{"compound": "Rb2PdCl2FBr", "space_group": "Amm2", "method": "r2SCAN", "remark": "doubtful: the cell and its end members may not have kept one structure", "E_mix (ref. Rb2PdF3Br and Rb2PdCl3Br, both Amm2) [meV per atom]": 12.02}